According to r²SCAN, Au<sub>8</sub>Pd<sub>4</sub>Ca (I4/mmm) has a ρ<sub>calc</sub> of 14.36 g/cm^3, an energy above the convex hull of competing phases of 32 meV/atom, a cohesive energy of 3.79 eV per atom and a total density of states (TDOS) at E<sub>F</sub> of 0.34 per eV per atom.
At the r²SCAN level, Ba<sub>2</sub>(SO<sub>4</sub>)<sub>2</sub>·H<sub>2</sub>O (P1) shows a ρ<sub>calc</sub> of 3.50 g/cm^3 and a cohesive energy of 4.78 eV per atom.